DFT results

formula	space group	case	method	remark	result
InGa2SbBi2	P3m1	+0.75% biaxial strain in the (0001) plane	AM05	-	electronic density of states near the Fermi level (within about 0.2 eV) 0.073 states/eV per atom
Ni3PdFe3Mn	P4mm	-	optB88-vdW	-	electronic density of states near the Fermi level (within about 0.2 eV) 0.770 states/eV per atom; near-EF spin polarization -52.87 %; max. atomic spin moment ms 3.425 μB
copper(I) gallium oxide	Cmc2_1	biaxially strained by +4.5% in the (010) plane	rev-vdW-DF2	-	electronic density of states near the Fermi level (within about 0.2 eV) 0.365 states/eV per atom; E_strain 5.857 meV per atom; average in-plane stress (tensile positive) 0.626 GPa
Ni6As2P	P-6	biaxially strained by +0.75% in the (0001) plane	GGA-PBEsol	doubtful: the k-mesh, or the interpolation on it, may be too coarse	electronic density of states near the Fermi level (within about 0.2 eV) 0.654 states/eV per atom
ThCr2Si2-type Pd2SrSb2	-	-	MS2	-	electronic density of states near the Fermi level (within about 0.2 eV) 0.362 states/eV per atom
Ta3Ru2	P4/mmm	at 1.5 GPa	GGA-PBEsol	-	electronic density of states near the Fermi level (within about 0.2 eV) 0.955 states/eV per atom
NiTi3Si4	Pm	-	AM05	-	electronic density of states near the Fermi level (within about 0.2 eV) 0.490 states/eV per atom
AlFeCrSb	P2_1	+2% uniaxial strain parallel to [001]	GGA-PBE	doubtful: the average over energy may be far from the value at the Fermi level itself, and can even change the other way	electronic density of states near the Fermi level (within about 0.2 eV) 0.565 states/eV per atom; near-EF spin polarization -36.66 %
C15 Fe2Sc	-	-	RPBE	-	electronic density of states near the Fermi level (within about 0.2 eV) 0.712 states/eV per atom; near-EF spin polarization 21.99 %; max. atomic spin moment ms 1.648 μB
TaMoS2Se2	P3m1	+0.75% shear strain between [1-100] and [11-20]	rev-vdW-DF2	-	electronic density of states near the Fermi level (within about 0.2 eV) 0.433 states/eV per atom; E_strain 0.235 meV per atom; shearing stress (τ) 0.486 GPa
CuRh	P-6m2	-	LDA	-	electronic density of states near the Fermi level (within about 0.2 eV) 1.448 states/eV per atom; average Fermi velocity 2.724 10⁵ m/s; near-EF spin polarization -9.49 %; max. atomic spin moment ms 0.224 μB
VSrO3	Pm-3m	using the SrMoO3 cell parameters	GGA-PBE	-	electronic density of states near the Fermi level (within about 0.2 eV) 0.405 states/eV per atom